crystal & symmetry & theory & remark & alloy formation enthalpy from the P-6m2 parent compounds LiO and NaO [meV/atom] \\
\hline
Na$_{5}$LiO$_{6}$ & R32, No. 155 & HSE06 hybrid DFT & doubtful: the cell and its end members may not have kept one structure & 70.55 \\